Task: estimate the r²SCAN result for Hf2RuAl3 (space group R-3m).
Answer: computed band gap in the presence of spin-orbit coupling 0.00 eV

Q: What does HSE give for Cu₂PtS₄ (space group No. 74)?
A: The computed band gap in the presence of spin-orbit coupling is 0.00 eV.

Task: estimate the r²SCAN result for SrScPt2Cu (space group I-4m2).
Answer: computed band gap in the presence of spin-orbit coupling 0.00 eV

Task: estimate the r²SCAN result for Sr2CePaN4 (space group P2/m).
Answer: computed band gap in the presence of spin-orbit coupling 0.00 eV

Q: What does HSE give for Mg₉Sn₅ (space group No. 148)?
A: The computed band gap in the presence of spin-orbit coupling is 0.00 eV.

Task: estimate the HSE result for CaTa₄O₈ (space group No. 8).
Answer: computed band gap in the presence of spin-orbit coupling 0.00 eV

Q: What does r²SCAN+rVV10 give for CsRhUSe₃ (space group No. 63)?
A: The computed band gap in the presence of spin-orbit coupling is 0.00 eV.

Q: What does r²SCAN+rVV10 give for LaCmCl₆ (space group No. 174)?
A: The computed band gap in the presence of spin-orbit coupling is 3.62 eV.